First-principles data

According to GGA-PBEsol, YCl3 in P63/m (-0.8% uniaxial strain along [0001]) has a CBM effective mass of 1.18 m0.